Simulation summary

- ZrTaNb (I4mm), on the lattice of TiTaNb: DFT (PBEsol) mean distance to the nearest neighbour 2.764 Å, mean distance from the Zr site to its 14 nearest neighbours 3.019 Å